| compound | space group | case | theory | remark | surface energy [J/m²] |
|---|---|---|---|---|---|
| (101̄0)-oriented ZrTiMn₄ surface | #164 | 4.1 Å film | DFT (PBEsol) | doubtful | 2.80 |
| Zr4NbPd3 | P4/mmm | (110) surface, 9.6 Å film | DFT (PBEsol) | - | 1.74 |
| (100)-oriented Co₃Si surface | #59 | 7.9 Å film | PET-OMat-S (machine-learned potential) | - | 1.88 |
| TiPd8 | I4/mmm | (001) surface, 5.8 Å film | MS-PBEl | doubtful: it includes the strain energy of another functional's geometry | 1.84 |
| (010)-oriented Ru₂Si surface | #62 | 6.0 Å film | hybrid DFT (HSE06) | doubtful: it includes the strain energy of another functional's geometry | 2.51 |
| MgSc5Ir4 | P4/mmm | (110) surface, 4.4 Å film | PET-MAD-S 1.6 (machine-learned potential) | - | 1.60 |
| (001)-oriented NaCdAs surface | #62 | 8.0 Å film | PBEsol+D3(BJ) | doubtful: it includes the strain energy of another functional's geometry | 0.79 |
| (110)-oriented Sc₅FeZn₄ surface | #123 | 6.8 Å film | hybrid DFT (HSE06) | doubtful: it includes the strain energy of another functional's geometry | 1.30 |
| (010)-oriented Cr₅Fe₃ surface | #65 | 5.9 Å film | DFT (r2SCAN) | doubtful: the reference from which the result counts may be unsound | 2.35 |
| (100)-oriented Mg₂Ru₂Sn surface | #127 | 6.6 Å film | SG4 | doubtful: it includes the strain energy of another functional's geometry | 1.70 |
| (110)-oriented Ru₄IrNiAl₄ surface | #99 | 6.2 Å film | SevenNet-0 (machine-learned potential) | - | 2.27 |
| (100)-oriented V₃Rh₇ surface | #12 | 13.3 Å film | r2SCAN+rVV10 | - | 3.03 |
| (100)-oriented SrIn₂Bi surface | #59 | 9.7 Å film | r2SCAN+SOC | doubtful: it includes the strain energy of another functional's geometry | 0.43 |
| Ag2HgGeS2Se2 | Fmm2 | (110) surface, 14.4 Å film | PET-MAD-S 1.6 (machine-learned potential) | - | 0.42 |
| (001)-oriented InGaTe₃ surface | #14 | 16.6 Å film | hybrid DFT (HSE06) | - | 0.25 |
| (100)-oriented Pd₇BiTe₂ surface | #139 | 8.7 Å film | r2SCAN+SOC | doubtful: it includes the strain energy of another functional's geometry | 0.43 |
| (101̄0)-oriented KYTe₂ surface | #166 | 12.8 Å film | DFT (PBEsol) | - | 0.95 |
| (100)-oriented Sc₂NbSi₂ surface | #127 | 13.7 Å film | SevenNet-l3i5 (machine-learned potential) | - | 1.96 |
| (110)-oriented Li₂MgIn surface | #225 | 11.7 Å film | DFT (PBEsol) | - | 0.73 |
| (100)-oriented CuGaAl surface | #129 | 10.2 Å film | DFT (LDA) | doubtful: it includes the strain energy of another functional's geometry | 1.33 |
| (110)-oriented SrAg₃Ga₂ surface | #12 | 12.4 Å film | DFT (r2SCAN) | - | 0.90 |
| W4Mo3 | C2/m | (001) surface, 10.4 Å film | DFT (PBEsol) | - | 4.08 |
| (110)-oriented WMoAl₂ surface | #99 | 4.6 Å film | PET-OMAD-S (machine-learned potential) | - | 2.10 |
| Mg2GeSi2O8 | C2/m | (001) surface, 22.9 Å film | DFT (r2SCAN) | - | 1.73 |